Computed values

* 4H-SiC, Al incorporated on the Si sublattice, 4H, charge state 0, S = 1/2, Si(h) site, approx. C1 symmetry: r2SCAN on HSE06 geometries (remark: the cell is far too small for this state; sensitive to the k-mesh) total spin-up minus spin-down population of the Al atoms 0.01 electrons, total spin-up minus spin-down population of the C atoms 0.96 electrons, total spin-up minus spin-down population of the Si atoms 0.02 electrons
* HF adsorbed on α-cristobalite SiO2(101) with 4.9 Si-CH3 per nm², coverage 0.61 per nm², intact: RPA+rSE@PBEsol//r2SCAN+rVV10 (remark: not checked against measurements) adsorption energy (negative if bound) -0.42 eV
* carbon-bridged OSG (SiCOH) with bridging CH2:O = 1:3 (model Si32C16O48H32), reaction Si-C + H2 → Si-H + H-C of one molecule with one Si-C bond, a single 1.87 Å bond, picked for its low product energy, between the attacked Si (bound to 2 O, 2 C) and the leaving C (bound to 2 H, 2 Si, angles to the bond 107°, 111°, 116°): transition-state theory on r2SCAN+rVV10 (remark: not checked against measurements; the glass is a bond-switching model; other bonds change too; may be several orders of magnitude too high; no tunnelling or back reaction) base-10 logarithm of the unimolecular rate constant in s⁻¹ for reaction of the pre-reactive complex at 25 °C -39.3, log10 of the reaction rate per bond in s⁻¹ at 25 °C, in equilibrium with the gas at 1 bar -41.0
* ZnO (space group P6_3mc) doped with 8.8×10²⁰ cm⁻³ of Ta replacing 2.08% of the Zn atoms, periodic dopant array, charge state q = 0, cell fixed to the undoped r2SCAN lattice, local symmetry 3m, no SOC: HSE06 on r2SCAN geometries (remark: not checked against measurements; its carriers are neither clearly free nor bound) mean energy of the second-lowest Ta d level in the conduction band (above the valence band edge) 5.39 eV, bottom of the second-lowest Ta d level in the conduction band (above the valence band edge) 5.32 eV, top of the second-lowest Ta d level in the conduction band (above the valence band edge) 5.56 eV, filling of the second-lowest Ta d level in the conduction band 0.0 %, share on Ta of the second-lowest Ta d level in the conduction band 48 %
* clean GaAs(110) surface, C atom (in C2H6N; bonded to 3 H and N; one of 2 alike) of the adsorbed product of the step SiMe3(NMe2) → SiMe3* + NMe2*, 0.74 nm⁻² coverage: r2SCAN on r2SCAN+rVV10 geometries (remark: the product may have lower forms) ground-state Bader charge of C 0.40 e, q_Bader(C) with the core hole (hole charge included) -0.75 e, change in adsorbate Bader electron population from the ground state to the core-hole state (overestimates electron transfer) 0.21
* hydroxylated rutile SnO2(110), with 4.7 terminal OH and 4.7 bridging OH per nm², after replacing 4.7 OH per nm² by Cl, reaction OH(surface) + 1/2 Cl2(g) → Cl(surface) + 1/2 O2(g) + 1/2 H2(g), surface area of 1.29 nm² per cell: r2SCAN+rVV10 (remark: not checked against measurements; sensitive to the slab's thickness) coverage-averaged reaction energy, 0 → this coverage 1.24 eV
* W5Si3 in I4/mcm, W vacancy, site of multiplicity 16 and symmetry m..: r2SCAN + dilute-defect thermodynamics with r2SCAN vibrations (remark: this method missed its lab check on diffusion in compounds) log₁₀ of the thermal-equilibrium defect concentration per lattice site at 400 °C at exact stoichiometry -10.0, log10 of the equilibrium defect site fraction (per lattice site) at 400 °C, 0.2 at.% Si excess -7.7, log10 of the equilibrium defect site fraction (per lattice site) at 400 °C, 0.2 at.% W excess -10.9
* amorphous multicomponent oxide with In, Ga and Zn cations in a mole ratio of 1:3:6, O atom (bonded to 2 Ga and 2 Zn; to 2 Ga and 1 Zn without the defect; 3.01 Å from the defect) at an O vacancy (charge 0; the missing O was bonded to 1 Ga and 2 Zn; nearest metals Ga at 1.5 Å, Zn at 1.6 Å, Zn at 2.6 Å, Ga at 2.9 Å and Zn at 3.7 Å): DFT-r2SCAN (remark: not checked against measurements; a learned potential made the glass; includes a lasting rearrangement of the glass; with the core hole its sign may differ) initial-state O 1s core-level binding energy shift relative to the O average in the defect-free film 0.85 eV, change in the atom's initial-state O 1s binding energy on introducing the defect 0.69 eV
* β-Si3N4(0001) with 6.0 F and 6.0 NH per nm², surface N atom (bonded to 3 Si; 1.1 Å below the surface's top heavy atom; one of 3 alike): PBEsol ΔSCF on r2SCAN+rVV10 geometries (remark: its lab check passed, but had no case like this) N 1s core ionization energy (vacuum-level reference, calibrated using one measured peak) 402.91 eV, N 1s CLS relative to the substrate component 0.11 eV
* bulk GaAs (F-43m) in which Bi substitutes for 6.25% of the As (N_Bi = 1.4×10²¹ cm⁻³), periodic charge-neutral doping, pristine r2SCAN lattice constants, SOC not included: HSE06 on r2SCAN geometries (remark: not checked against measurements) Ω_cell × rms electron–dopant matrix element Mkk′ for k and k′ 1.11 Å⁻¹ apart at 0.41 eV from the band edge 26 eV Å³
* interstitial H in amorphous In-Ga-Zn oxide (In:Ga:Zn = 1:1:4), 156-atom sample no. 1: DD-PBE0 + transition-state theory with r2SCAN prefactors (remark: a learned potential made the glass; the activation energy is too high, to judge by measurements) lg(D / cm² s⁻¹) at 100 °C for q = +1 -16.2, lg(D / cm² s⁻¹) at 200 °C for q = +1 -13.0, lg(D / cm² s⁻¹) at 300 °C for q = +1 -11.0, lg(D / cm² s⁻¹) at 400 °C for q = +1 -9.5
* tetragonal HfSiO4 in I4_1/amd, P incorporated on the O sublattice: DFT-HSE06 nearest-neighbour P–Si distance, charge state 0 2.03 Å, P off-site displacement, q = 0 0.13 Å, nearest-neighbour P–Si distance, charge state -1 1.99 Å, P off-site displacement, q = -1 0.47 Å
* gaseous As(NH2), name: amidoarsenic: ωB97M-V//ωB97X-D3(BJ) (remark: not checked against measurements; a ground state's spin is unsure) IP_vert 7.77 eV, ionization energy (adiabatic) 7.44 eV, vertical first electron affinity 0.65 eV, EA (adiabatic) 0.71 eV
* hexagonal La2O3 in P-3m1, interstitial K: DFT-r2SCAN nearest-neighbour K–O distance, charge state 0 2.46 Å
* amorphous Al2O3 with 7.2 OH/nm², Mo(C6H6)2 adsorbed on a full inhibitor layer of bis(dimethylamino)dimethylsilane (bound by SiMe2(NMe2)2 + H* → SiC4H12N* + C2H7N; 1.8 per nm²), A = 1.11 nm² per cell: transition-state theory on HSE06-D3(BJ)//r2SCAN+rVV10 (remark: not checked against measurements; a structure isn't fully relaxed; one patch of a glass that a learned potential made; the slab has a lower form; with estimated vibrations) Arrhenius activation energy of molecular desorption at 250 °C 0.55 eV, decadic logarithm of the molecular desorption rate constant in s⁻¹ at 150 °C 9.9, decadic logarithm of the molecular desorption rate constant in s⁻¹ at 250 °C 11.1, decadic logarithm of the molecular desorption rate constant in s⁻¹ at 350 °C 12.0
* gaseous ReH4, name: rhenium tetrahydride: ωB97M-V//ωB97X-D3(BJ) ground state multiplicity M 2
* Nb adatom on free-standing 1L 1H-WS2 with a V_W + 3V_S defect complex of adjacent sites, cut from the upper face: r2SCAN+rVV10 (remark: this method missed its lab check) adsorption energy at the most stable site, relative to the isolated atom (positive = bound) 8.79 eV, ETS (through-sheet penetration, free atom = 0) -8.01 eV, energy change on moving one Nb atom from the bulk to its most stable site -2.03 eV, energy relative to bulk Nb at the transition state for passing through -1.25 eV, most favourable site energy, adatom on the perfect sheet taken as zero -6.72 eV, ETS for penetration vs. adatom on the pristine sheet -5.95 eV
* tetragonal WSi2 in I4/mmm, free-standing (110) nanofilm (thickness 0.68 nm), thickness: 3 atomic layers, top-side adsorbate: ordered O at 5.6 atoms/nm², temperature: 300 K, transport direction: [1-10]: DFT-r2SCAN (remark: not checked against measurements) ballistic conductance divided by width (Gb/W) 6.07 G₀/nm, ballistic electrical conductance divided by cross-section area 0.689 ×10¹⁵ S/m², (G_bal/A)/(G_bal/A)_bulk 5.26, conductivity relative to bulk at the same constant relaxation time 2.55, fraction of the adsorbate-free film's ballistic conductance along the same lattice direction 0.867
* clean RuAl(110) surface, surface Ru atom (bonded to 6 Al and 4 Ru, and to F of the adsorbate; level with the adsorbate-free surface's top heavy atom; one of 2 alike) beside reacted F2 (split into 2 × F (on Al and Ru)), 1.00 nm⁻² coverage: RPBE ΔSCF on r2SCAN+rVV10 geometries (remark: its lab check passed, but had no case like this; other products may be lower) Ru 3d5/2 CLS relative to the substrate component -0.14 eV
* SiO2 on Si(001) under 1.5% biaxial compression, Si atom (bonded to 4 O at 1.60 to 1.62 Å; 1.1 Å into the amorphous SiO2 from the interface) in a stack: DFT-HSE06 (remark: one small model of the interface) Si IAO charge (ground state) 1.83 e
* a-InZnO (In:Zn = 1:3), O atom (bonded to 4 Zn; to 1 In and 3 Zn without the defect; 3.00 Å from the defect) at an O vacancy (charge 0; the missing O was bonded to 1 In and 3 Zn; nearest metals In at 1.7 Å, Zn at 1.8 Å, Zn at 1.9 Å, Zn at 2.3 Å and Zn at 3.4 Å): DFT-r2SCAN (remark: such values missed their lab check; a learned potential made the glass) ¹⁷O NMR quadrupolar coupling parameter C_Q -2.63 MHz, quadrupole asymmetry parameter η 0.81
* clean TiN(100) surface, C atom (bonded to H, C and N; one of 2 alike) of intact adsorbed 1,3-dimethylimidazol-2-ylidene, 0.86 nm⁻² coverage: PBEsol ΔSCF on r2SCAN+rVV10 geometries (remark: its lab check passed, but had no case like this; the hole is probably overscreened in this small cell; a charge-transfer final state, so the main line may lie higher) C 1s binding energy (referenced to the Fermi level, calibrated to one measured line) 286.60 eV
* amorphous In-Ga-Zn oxide (In:Ga:Zn = 2:3:1), O atom (bonded to 1 In, 1 Ga and 1 Zn; 2.74 Å from the defect) at an O vacancy holding one H (charge +1; as H on metal; the missing O was bonded to 1 In, 2 Ga and 1 Zn; nearest metals Ga at 2.0 Å, Ga at 2.2 Å, Zn at 2.2 Å, In at 2.6 Å and Ga at 2.9 Å): LAK on r2SCAN geometries (remark: such values missed their lab check; a learned potential made the glass; includes a lasting rearrangement of the glass) ¹⁷O NMR quadrupolar coupling parameter C_Q 5.53 MHz
* cubic Cu in Fm-3m, free-standing (110) nanofilm (thickness 0.88 nm), thickness 7 ML, temperature 300 K, current direction [001]: DFT-r2SCAN (remark: not checked against measurements) ballistic conductance per width G/W at -0.2 eV relative to the Fermi level 10.6 G₀/nm, ballistic conductance per width G/W at -0.1 eV relative to the Fermi level 10.8 G₀/nm, ballistic conductance per width G/W at +0.1 eV relative to the Fermi level 11.0 G₀/nm, ballistic conductance per width G/W at +0.2 eV relative to the Fermi level 11.1 G₀/nm